DFT results

formula & space group & method & RI (589 nm, ⊥ bc plane) & index of refraction for b-polarized light (589 nm) & n$_c$(589 nm) \\
\hline
monoclinic C$_6$H$_{11}$NO$_3$ & P2$_1$ & r²SCAN+rVV10 shifted to the HSE06 gap & 1.59 & 1.61 & 1.65 \\